Computed values

Within DD-r2SCAN, the hydrogen interstitial adjacent to the nitrogen interstitial in monoclinic hafnium oxide (lowest formation energy configuration for each q) (remark: the pair may not be bound; not checked against measurements) is found to have a transition level above valence band (+3/+2) of 2.32 eV, a pressure coefficient of the transition level's height above the valence band (+3/+2) of -12 meV/GPa and a pressure coefficient of the transition level's depth below the conduction band (+3/+2) of 20 meV/GPa.